[PBE] theta-Al2O3, (100) surface, film 17.4 angstroms in thickness: computed smallest direct gap = 4.413 eV [experiment: bulk Al2O3 (α, corundum, R-3c): band gap 8.75 eV]
[PET-OMat-S (machine-learned potential)] hexagonal ordered Ta0.5Nb0.5C [P-6m2]: mean atomic volume = 11.7 Å³/atom
[PBEsol] tetragonal Sr4As2O [I4/mmm], (100) surface, film 4.8 angstroms in thickness: computed E_g = 0.76 eV
[PBE+D3(BJ)] monoclinic SnVSe4 [P2/m], atomically thin sheet, 2 monolayers: cleavage energy E_cl = 0.48 J/m^2